DFT results

At the HSE06 ΔSCF on r2SCAN+rVV10 geometries level, a Xe atom (no bond to the surface) of reacted XeF2 (split into Xe (with no bond to the surface) and 2 × F (on Si)) on F-terminated Si(100)-(2×1) (one F per dimer atom) (adsorbed at a surface density of 0.85 × 10¹⁴ per cm²) (remark: its lab check passed, but had no case like this; other products may be lower) shows a core-level Xe 3d5/2 binding energy (from the vacuum level of the adsorbate-free surface, calibrated to one measured line) of 675.57 eV.
According to RPBE ΔSCF on r2SCAN+rVV10 geometries, a Xe atom (bonded to 2 F) of gaseous xenon difluoride (XeF2) (isolated-molecule calculation) (remark: its lab check passed, but lacked some of these elements) has a core-level Xe 3d5/2 binding energy (from the vacuum level, calibrated to one measured line) of 679.47 eV.